| Formula | Space group | System | Functional | Remark | Surface energy per unit area [J m-2] |
|---|---|---|---|---|---|
| Ti2RuSi2 | P4/mbm, No. 127 | (100) slab, slab thickness = 6.1 Å | GGA-PBEsol | - | 2.49 |
| YLuS3 | Cmcm, No. 63 | (110) slab, slab thickness = 10.7 Å | HSE06 | - | 1.01 |
| Ba3Mg2 | P4/mmm, No. 123 | (101) slab, slab thickness = 8.4 Å | LDA | doubtful: it includes the strain energy of another functional's geometry | 0.51 |
| MnFe3Co2 | Cmmm, No. 65 | (010) slab, slab thickness = 11.9 Å | MEAM (force field) | - | 2.23 |
| ThNiSi | I41md, No. 109 | (100) slab, slab thickness = 8.1 Å | HSE06 | doubtful: it includes the strain energy of another functional's geometry | 1.81 |
| Ti2ZnAl3 | Cmmm, No. 65 | (100) slab, slab thickness = 7.7 Å | vdW-DF3-opt1 | doubtful: it includes the strain energy of another functional's geometry | 2.00 |
| Sr3Cu2O5 | Immm, No. 71 | (010) slab, slab thickness = 7.8 Å | r²SCAN | - | 1.08 |
| Ta8Pt | I4/mmm | (100) surface, 9.6 Å film | optB88-vdW | doubtful: it includes the strain energy of another functional's geometry | 3.30 |
| Ba2SnBi2 | Immm, No. 71 | (001) slab, slab thickness = 15.3 Å | HSE06 | doubtful: it includes the strain energy of another functional's geometry | 0.67 |
| CoPdNi2 | P-6m2, No. 187 | (11-20) slab, slab thickness = 6.4 Å | GGA-PBEsol | - | 2.29 |
| PtAuAg2 | Pmm2, No. 25 | (110) slab, slab thickness = 9.2 Å | EAM (force field) | - | 1.19 |
| Mg7In2Ga2 | C2/m, No. 12 | (100) slab, slab thickness = 3.4 Å | WC | doubtful: it includes the strain energy of another functional's geometry | 0.89 |